| formula | method | valence-band edge of the film above that of the substrate [eV] | conduction-band edge of the film above that of the substrate [eV] |
|---|---|---|---|
| SiO2 (100) [I-42d] on BaTiF6 (01-12) | r2SCAN+rVV10 with HSE06 band edges | 1.06 | 2.25 |